First-principles data

(101) surface of α-cristobalite SiO2 with a single-silanol density of 4.9 nm⁻², C atom (in C6H16O4V; bonded to 3 H and C; one of 4 alike) of the adsorbed product of the step O-VO(OiPr)2* + H2O → O-V(OH)2(OiPr)2* (earlier: VO(OiPr)3 binds at O-H and loses OiPr as iPrOH), coverage 0.61 × 10¹⁴ cm⁻² / HSE06 ΔSCF on r²SCAN+rVV10 geometries (remark: its lab check passed, but had no case like this; the product may have lower forms) / C 1s core ionization energy (relative to the vacuum level of the surface with no adsorbate, calibrated using one experimental peak) 290.16 eV
surface-hydroxylated m-HfO2(-111) (2.3 OH_t and 2.3 OH_br per nm²), C atom (in C8H10O2Ru; bonded to 3 C and Ru; one of 2 alike) of the adsorbed product of the step Ru(dmbd)(CO)3 → Ru(dmbd)(CO)2* + CO (dmbd = 2,3-dimethylbutadiene), coverage 0.76 × 10¹⁴ cm⁻² / PBEsol ΔSCF on r²SCAN+rVV10 geometries (remark: its lab check passed, but had no case like this; the product may have lower forms) / C 1s core ionization energy (relative to the vacuum level of the surface with no adsorbate, calibrated using one experimental peak) 290.02 eV